compound & symmetry & case & theory & result \\
\hline
orthorhombic NiSi & Pnma, orthorhombic & As-C pair (As on Si's site and C off-centre on a vacant Ni site), structure type: MnP, supercell: 96 sites, pair distance: 3.09 Å, site-to-site distance: 2.39 Å, shared host neighbors: none, C coordination: 4 Si + 1 Ni & DFT-r2SCAN & change in relaxation volume upon pair formation -0.8 Å³; maximum displacement d$_{max}$ of the host atoms 0.57 Å; net Bader charge of arsenic -0.09 e; closest As-Ni contact 2.30 Å; off-centre shift of arsenic relative to its lattice site 0.03 Å; net Bader charge of carbon -2.51 e \\
CuAl2 & I4/mcm & Si-O pair (Si on Cu's site and interstitial O), θ phase structure, 96-site supercell, 3.82 Å apart, sharing 1 host neighbour, O beside 4 Al & DFT-r2SCAN & change in relaxation volume upon pair formation 0.3 Å³; maximum displacement d$_{max}$ of the host atoms 0.24 Å; net Bader charge of silicon -2.02 e; closest Si-Cu contact 2.34 Å; off-centre shift of silicon relative to its lattice site 0.01 Å; net Bader charge of oxygen -1.83 e \\
Mo & Im-3m & Si-N pair (Si on Mo's site and interstitial N), 108-site supercell, 3.53 Å apart, sharing 2 host neighbours, N beside 6 Mo & DFT-r2SCAN & change in relaxation volume upon pair formation 0.0 Å³; maximum displacement d$_{max}$ of the host atoms 0.37 Å; net Bader charge of silicon -0.54 e; closest Si-Mo contact 2.71 Å; off-centre shift of silicon relative to its lattice site 0.04 Å; net Bader charge of nitrogen -1.51 e \\